compound  method  remark  result
loss of one H atom from adsorbed AlHI to the Cu(111) surface, leaving AlI* and H*  harmonic transition-state theory on optB88-vdW//rev-vdW-DF2  the same calculation in rev-vdW-DF2 missed its lab check on barriers; an adsorbate has partly split  log10 of the forward rate coefficient in s⁻¹ at 200 °C 9.9; log10 of the forward rate coefficient in s⁻¹ at 300 °C 10.4; log10 of the forward rate coefficient in s⁻¹ at 400 °C 10.7
loss of one H atom from adsorbed CH3CHOH to the Ru(0001) surface, leaving CH2CHOH* and H*  harmonic transition-state theory on RPBE//rev-vdW-DF2  -  log10 of the forward rate coefficient in s⁻¹ at 200 °C 7.9; log10 of the forward rate coefficient in s⁻¹ at 300 °C 8.8; log10 of the forward rate coefficient in s⁻¹ at 400 °C 9.5; base-10 logarithm of the per-site reverse rate constant in s⁻¹ at 300 °C and unit coverages 6.4
surface reaction C5H5* → cyclo[CCHCHCHCH]* + H* over Rh(211)  harmonic transition-state theory on RPBE//rev-vdW-DF2  -  log10 of the forward rate coefficient in s⁻¹ at 200 °C 2.4; log10 of the forward rate coefficient in s⁻¹ at 300 °C 4.4; log10 of the forward rate coefficient in s⁻¹ at 400 °C 5.7; base-10 logarithm of the per-site reverse rate constant in s⁻¹ at 300 °C and unit coverages 7.4
reaction Mo(CH3C(CH2)(CH3)N)((CH3)3CN)(N(CH3)2)2* → Mo((CH3)3CN)(N(CH3)2)2* + CH3C(CH2)(CH3)N* on Mo(321)  harmonic transition-state theory on rev-vdW-DF2  this method missed its lab check on barriers  log10 of the forward rate coefficient in s⁻¹ at 200 °C 3.9; log10 of the forward rate coefficient in s⁻¹ at 300 °C 5.5; log10 of the forward rate coefficient in s⁻¹ at 400 °C 6.6; base-10 logarithm of the per-site reverse rate constant in s⁻¹ at 300 °C and unit coverages -10.5